Calculated properties

Crystal & Space group & System & Functional & Remark & IP [eV] \\
\hline
tetragonal As4BeGe2Zn & No. 121 & (100) facet, 11.1 Å film & HISS & - & 4.73 \\
MoS4Te2W2 & - & neutral Mo antisite on the Te site (Mo_Te) (next to 1 Mo and 2 W) in a sheet, 27-atom cell & PBEsol & doubtful & 3.93 \\
NbRhSb & F-43m & (110) surface, 8.7 Å film & PBEsol & - & 4.57 \\
Ge3As2P & C2/m & sheet, 2 layers & vdW-DF2 & - & 5.30 \\
Cl3Co & - & neutral vacancy on the Cl sublattice (V_Cl) in a sheet, 32-atom cell & HSE06 & doubtful & 6.70 \\
tetragonal Br2Cl4Cs2Ge & No. 139 & (101) facet, 11.9 Å film & r²SCAN & - & 6.47 \\
wurtzite-derived Mg2SbN3 & Cmc21 & (110) surface, 5.1 Å film & r²SCAN & - & 5.36 \\
Br3Y & - & neutral Br antisite on the Y site (Br_Y) in a sheet, 32-atom cell & PBEsol & - & 6.52 \\
orthorhombic As2BaCdSr & No. 36 & (010) facet, 8.7 Å film & r²SCAN+D4 & - & 2.68 \\
Al3As2Sb & P63mc & (10-10) surface, 10.7 Å film & PBEsol & - & 4.79 \\
rhombohedral Ca2HgI4 & No. 166 & sheet, 2 layers & HSE06 & - & 6.41 \\
monoclinic O4TiV & No. 11 & (010) facet, 5.5 Å film & HSE06 & doubtful & 6.42 \\